DFT results

[RPBE] diffusion of the Ru self-interstitial along the Σ9 (221)[1-10] symmetric tilt grain boundary in CsCl-type RuAl (remark: not checked against measurements; may depend on the cell's width): migration barrier (along [11-4]) = 2.63 eV, migration barrier in the easiest direction minus the bulk's = 0.23 eV, migration barrier in the easiest direction minus the bulk's, plus the segregation energy = -3.66 eV
[RPBE ΔSCF on r²SCAN+rVV10 geometries] clean Si-Co-Si trilayer-terminated CoSi2(111), Cl atom (bonded to Si of the surface; one of 2 alike) of reacted WCl5 (split into Cl2W (on Co and Si), 2 × Cl (on Si) and Cl (on Co and Si)), surface coverage 0.91 nm⁻² (remark: its lab check passed, but had no case like this; other products may be lower): core-level Cl 2p3/2 binding energy (from the Fermi level, calibrated to one measured line) = 198.25 eV
[PBEsol on HSE06 geometries] zinc blende SiGe, pair made of a missing Si atom and interstitial H, an ordered alloy, charge 0, spin 1/2, about Cs symmetry, nucleus: Si with 4 Ge at 2.39 to 2.42 Å, 5.96 Å from the atom with the most spin, mean of 2 alike (remark: the isotropic part lacks core polarization): isotropic ²⁹Si hyperfine coupling a = -13.6 MHz, axial ²⁹Si hyperfine coupling b (A∥ = a + 2b) = -3.81 MHz
[optB88-vdW//r²SCAN+rVV10] monoclinic ZrO2(-111), hydroxylated (4.5 bridging OH per nm²), reaction Mo(CO)6 → Mo(CO)5* + CO, 1.33 nm² periodic slab model (remark: r2SCAN+rVV10 missed its lab check on barriers): activation barrier (from the adsorbed state) = 1.02 eV, transition-state energy (relative to the separated reactants) = 0.29 eV
[HSE06] beta-Ga2O3, pair made of a N-for-O substitution and a Ti-for-Ga substitution, minimum-energy configuration at every charge state (remark: not checked against measurements): change in formation energy at a hydrostatic volume change of -1.5% (charge 0) = 41 meV, change in formation energy at a hydrostatic volume change of +1.5% (charge 0) = -40 meV, change in formation energy at -2% biaxial strain in the (001) plane (charge 0) = 97 meV, change in formation energy at +2% biaxial strain in the (001) plane (charge 0) = -99 meV, change in formation energy at -1% strain under uniaxial stress along [100] (charge 0) = 18 meV, change in formation energy at +1% strain under uniaxial stress along [100] (charge 0) = -17 meV
[a collision-limit estimate on r²SCAN-D4//PBE0-D3(BJ)] gas-phase reaction V(NtBu)(OtBu)3 → V(NtBu)(OtBu)2 + OtBu (remark: not checked against measurements): log10 of an upper bound on the high-pressure rate constant in s⁻¹ (200 °C) = -18.9, log10 of an upper bound on the high-pressure rate constant in s⁻¹ (300 °C) = -11.8, log10 of an upper bound on the high-pressure rate constant in s⁻¹ (400 °C) = -6.8
[r²SCAN+rVV10] shorted FeCAP made of (001)-oriented Pca21 Hf0.5Zr0.5O2 and Mo(110) electrodes, 8 cation planes thick, ordered alloy, bcc Mo strained to fit the film, abrupt single-domain model, polarization counted from cubic fluorite, with 1 O removed for each outermost cation at its top interface, polarized away from the top interface (remark: not checked against measurements; includes any change in the interface's reconstruction): energy change from the stoichiometric interface (relative to O2 at 0 K, uncorrected) = 4.58 eV per O removed
[r²SCAN+rVV10] tetragonal (P42/nmc) HfO2 co-doped with 3.12 at.% Lu and 3.12 at.% Nb (cation basis), cell and ions relaxed to zero stress, single Hf30LuNbO64 SQS cell (remark: not checked against measurements): shortest edge of the pseudocubic cell = 5.049 Å, middle edge of the pseudocubic cell = 5.053 Å, longest edge of the pseudocubic cell = 5.180 Å
[LC-ωPBE-D3(BJ)/SMD//B3LYP-D4] the aqueous cleavage of the Hf-O bond of Hf(OH)3-OTi(OH)3 (a cluster model of doped or mixed HfO2) by F⁻, 3 further explicit waters, etchant at 1 mol/L, a path on which the metal first binds the new group (remark: this method missed its lab check; includes the metal's uptake of water; the metal may hold too few waters; forms with a further bridge, which can be much lower, were left out): Gibbs energy of the product complex relative to the separated reactants (25 °C) = -38.0 kJ/mol
[HSE06 (partly with r²SCAN force constants) + T-matrix and Boltzmann transport] wurtzite AlN, Si-for-N substitution, defects of charge -1 at 1 × 10²⁰ cm⁻³, no scattering by free electrons or holes (remark: the same calculation in r2SCAN missed its lab check on dopants that give free carriers; the defect's scattering is probably a little low; the change in the bonds probably reaches beyond the atoms calculated): lattice thermal conductivity at 300 K (perpendicular to c) = 143 W/(m K), lattice thermal conductivity at 300 K (along c) = 141 W/(m K)
[HISS] F on O's site in amorphous InGaZnO4, at an O site originally bonded to Ga at 1.84 Å, Zn at 1.96 Å, In at 2.19 Å (remark: a learned potential made the glass; not checked against measurements; one site in one model): transition level below conduction band (+1/-1) = -1.07 eV
[B2GP-PLYP-D3(BJ)//ωB97X-D3(BJ)] ion-pair production in the gas phase (e + AgCl(PH3) → PH3⁺ + AgCl⁻ + e) (remark: not checked against measurements): thermochemical threshold energy at 0 K = 9.58 eV
[ωB97M-V with measured sublimation enthalpies and rev-vdW-DF2's formation energy of the solid] reaction Ru(EtCp)2(g) + 3/2 SiH3Cl(g) → RuSi(s) + 2 cyclo[C(CHCH3)CHCHCHCH](g) + 1/2 SiHCl3(g) + 3 H2(g) (remark: this method missed its lab check): reaction enthalpy at 298 K = 1.10 eV
[PBE0-D3(BJ)//ωB97X-D3(BJ)] abstraction reaction WOCl4 + CH3 → WOCl3 + CH3Cl in the gas phase (remark: the same calculation in ωB97M-V missed its lab check on transition metals' reaction enthalpies; strong spin-orbit coupling is left out): reaction enthalpy at 298 K = -64.6 kJ/mol
[r2SCAN] amorphous indium gallium oxide with an atomic In:Ga ratio of 2:1, O atom (bonded to 2 In and 2 Ga at 1.89 to 2.23 Å), pristine structure from quench run 2 (remark: such values missed their lab check; a learned potential made the glass): quadrupole coupling C_Q of ¹⁷O = -1.56 MHz, field-gradient asymmetry η = 0.63
[r²SCAN-D4//ωB97X-D3(BJ)] gas-phase dissociative ionization e⁻ + IrCp(PH3) → IrCp + PH3⁺ + 2 e⁻ (remark: not checked against measurements): thermochemical threshold energy at 0 K = 12.19 eV
[r²SCAN + Boltzmann transport with a constant mean free path] LaNi2Al3 [Cmcm, orthorhombic], DFT structure at the r2SCAN level, a axis longest and c shortest (remark: not checked against measurements): transverse orbital magnetoresistance Δρ/ρ (averaged over three axes, with field times mean free path at 100 T nm) = 2.1 %, transverse orbital magnetoresistance Δρ/ρ (averaged over three axes, with field times mean free path at 1000 T nm) = 53 %, longitudinal orbital magnetoresistance Δρ/ρ (averaged over three axes, with field times mean free path at 100 T nm) = 1.2 %, longitudinal orbital magnetoresistance Δρ/ρ (averaged over three axes, with field times mean free path at 1000 T nm) = 19 %
[harmonic transition-state theory on optB88-vdW//rev-vdW-DF2] hydrogenation of hfac* by H2O* to hfacH* and OH* on Rh(111), Hhfac: hexafluoroacetylacetone (enol), hfac: hexafluoroacetylacetonate (remark: the same calculation in rev-vdW-DF2 missed its lab check on barriers; the saddle is mainly another motion than the bond's breaking): log10 of the forward rate constant in s⁻¹ (200 °C, per site at unit coverages) = 9.4, log10 of the forward rate constant in s⁻¹ (300 °C, per site at unit coverages) = 9.6, log10 of the forward rate constant in s⁻¹ (400 °C, per site at unit coverages) = 9.8, log10 of the backward rate constant in s⁻¹ (300 °C, per site at unit coverages) = 11.8
[scalar-relativistic r²SCAN] neutral F atom interacting with a neutral K atom in vacuum, spin treatment: unrestricted, state: lowest found (remark: spin-contaminated, so the true ground state's may differ): net number of unpaired spins (0.4 Å apart) = 0.00
[PBE0-D3(BJ)//ωB97X-D3(BJ)] O atom loss from gaseous AsOI to form AsI (remark: not checked against measurements): bond dissociation energy at 0 K = 4.80 eV
[HSE06+rVV10 on r²SCAN+rVV10 geometries] one Ga atom on unsupported monolayer h-BN with one missing N atom, where the adatom comes to rest from above, 2D periodic sheet model with 71 atoms: highest filled level relative to the vacuum (on the atom's side) = -4.69 eV, lowest empty level relative to the vacuum (on the atom's side) = -2.36 eV
[DD-RSH-CAM] GaAl7N8 [Cm], W on Ga's site, an ordered alloy: distance from the W atom to its nearest neighbour, N (charge 0) = 2.00 Å, displacement of the W atom from the lattice site (charge 0) = 0.20 Å, distance from the W atom to its nearest neighbour, N (charge -2) = 2.11 Å, displacement of the W atom from the lattice site (charge -2) = 0.24 Å
[binary-encounter-Bethe (BEB) theory on Hartree-Fock orbitals with an ωB97M-V threshold] gaseous LaH2(NH2), name: amidodihydridolanthanum (remark: not checked against measurements; Hartree-Fock's electronic state may differ from DFT's): total electron-impact ionization cross section at 10 eV = 0.491 Å², total electron-impact ionization cross section at 12 eV = 1.72 Å², total electron-impact ionization cross section at 15 eV = 3.44 Å², total electron-impact ionization cross section at 20 eV = 5.62 Å², total electron-impact ionization cross section at 30 eV = 7.95 Å², total electron-impact ionization cross section at 50 eV = 9.63 Å²
[r²SCAN-D4/SMD//B3LYP-D4] Si nitride Si-N scission by H3PO4 (Si(NHSiH3)(OH)2-NHSiH3 cluster, aqueous phase), 3 added explicit waters, c(etchant) = 1 mol/L, along the associative path (remark: this method missed its lab check; the change with temperature is unreliable; ωB97M-V's Si-N barriers are far below those from measured etch rates): log10 of the Eyring rate per bond in s⁻¹ (80 °C, 1 mol/L of etchant) = 5.6, log10 of the Eyring rate per bond in s⁻¹ (160 °C, 1 mol/L of etchant) = 4.8
[B2GP-PLYP-D3(BJ)//ωB97X-D3(BJ)] dissociative electron capture by gaseous GeH2(NH3) to form the GeH2⁻ anion and neutral NH3 (remark: not checked against measurements): thermochemical threshold energy at 0 K = -0.11 eV
[HSE06] monoclinic HfO2 [P2_1/c, monoclinic], interstitial Mo, total magnetization (μB): 1 for q = +3, 2 for q = +2, metastable minimum for q = +3 (remark: such barriers missed their lab check, and real ones can be far lower): classical capture barrier from the configuration-coordinate curves (electron capture at charge +3) = 1.33 eV, Marcus capture barrier (electron capture at charge +3) = 1.22 eV
[transition-state theory on rev-vdW-DF2//r²SCAN+rVV10] InP (001) (2x4 mixed-dimer reconstruction, otherwise clean), reaction AsH3(g) + Cl* → AsH2* + HCl(g) (exchange with a surface group; the molecule's H atom bonds to the surface group's Cl atom, and the rest of the molecule stays on the surface) at a surface In atom, H on an adjacent P, 2.77 nm² surface cell (remark: not checked against measurements; the barrier may be largely the molecule's release from another site; the products lie above the transition state): log10 of the rate of crossing the barrier in s⁻¹ (from the gas at 1 Torr, per free site, 400 °C) = -1.1, log10 of the rate of crossing the barrier in s⁻¹ (from the gas at 1 Torr, per free site, 550 °C) = -0.5, log10 of the rate of crossing the barrier in s⁻¹ (from the gas at 1 Torr, per free site, 700 °C) = 0.0, log10 of the rate constant of crossing the barrier in s⁻¹ (from the adsorbed state, 400 °C) = 6.0, log10 of the rate constant of crossing the barrier in s⁻¹ (from the adsorbed state, 550 °C) = 7.0, log10 of the rate constant of crossing the barrier in s⁻¹ (from the adsorbed state, 700 °C) = 7.6
[HSE06] ZrO2 (polar orthorhombic, No. 29) doped with Sc on 3.12% of cation sites and Cl on 1.56% of anion sites, cell and ions relaxed to zero stress, single Zr31ScO63Cl SQS cell (remark: not checked against measurements): mean optical permittivity = 4.70
[PBEsol] Al3Sc [Pm-3m, cubic], L12 structure, in shear on (111) along [11-2], other stresses relaxed (remark: not checked against measurements): engineering shear strain at the peak stress = 19.9 %
[LDA] polar Pca2₁ phase of HfO2 with 6.25 cat.% Ti, (001) film, +2% biaxial strain, Hf30Ti2O64 SQS cell, single domain, axis 1 = long axis, axis 3 ∥ P (fluorite reference) (remark: not checked against measurements): piezoelectric constant d33,f of a clamped film (along its normal) = -6.89 pm/V
[scalar-relativistic r²SCAN] neutral Xe atom interacting with a neutral Re atom in vacuum, screened-to-unscreened ratio of the internuclear potential, for the lowest state found (remark: not checked against measurements; lacks spin-orbit coupling, which matters here): screening function (3.25 Å apart) = 8.56e-06, screening function (3.5 Å apart) = 4.48e-06, screening function (3.75 Å apart) = 2.05e-06
[r²SCAN + SOC] Hg2Cd [I4/mmm, tetragonal], r2SCAN lattice parameters and atomic positions (remark: the lattice has imaginary phonons at 295 K in one or more functionals): product ρλ of resistivity and mean free path (constant mean free path, along a) = 13.3 ×10⁻¹⁶ Ω m², product ρλ of resistivity and mean free path (constant mean free path, along c) = 10.4 ×10⁻¹⁶ Ω m², product ρλ of resistivity and mean free path (constant mean free path, from the conductivity's mean over directions) = 12.1 ×10⁻¹⁶ Ω m²